Computed values

| Compound | Space group | Theory | Remark | Result |
|---|---|---|---|---|
| spinel CuCr2Te4 | - | r²SCAN+rVV10 | - | principal EFG component V_zz at the Cu site 0.00 ×10²¹ V/m²; principal EFG component V_zz at the Cr site 0.00 ×10²¹ V/m²; principal EFG component V_zz at the Te site 0.67 ×10²¹ V/m²; Te quadrupolar asymmetry parameter η_Q 0.00 |
| Ta2Rh9Cu | P4/mmm | r2SCAN meta-GGA | - | bulk resistivity times mean free path along the axis where the product is largest 13.4 ×10⁻¹⁶ Ω m² |
| ordered Hf0.25Zr0.75 | P6_3/mmc | r2SCAN meta-GGA | - | Fermi-level density of states g(E_F) in the presence of SOC 0.71 per eV per atom; cohesive energy with SOC 5.69 eV per atom |
| BaAgScSe3 | P2_1/m | r²SCAN+rVV10 | - | hydrostatic pressure coefficient of the energy gap -21.5 meV/GPa; calculated ∂E_g/∂(ln V) 1.03 eV; calculated derivative of the smallest direct gap with respect to ln V 0.50 eV; modulus of hydrostatic compression 48.1 GPa |
| FrAgPS3 | C2/m | r²SCAN+rVV10 | - | shortest P–S bond length 1.99 Å; shortest Ag–S bond length 2.36 Å; shortest Fr–S bond length 3.63 Å |
| PtPb4 | P4/nbm | r2SCAN meta-GGA | metallic, and in good metals electrons carry most of the heat | bulk/shear modulus ratio 3.69; compressional wave velocity 2.42 km s⁻¹; v_t 1.08 km s⁻¹; Debye sound velocity v_D 1.22 km s⁻¹; Debye temperature 120 K; minimum phonon thermal conductivity 0.28 W m⁻¹ K⁻¹ |
| Mg4Ag3Zn2 | C2/m | r2SCAN meta-GGA | - | bandwidth of hyperbolic dispersion 0.00 eV; average interband dielectric loss factor ε″ over the 800–2500 nm band 30 |
| Sr2LaWO6 | C2/m | HSE06 hybrid DFT | - | calculated electronic band gap 1.3 eV |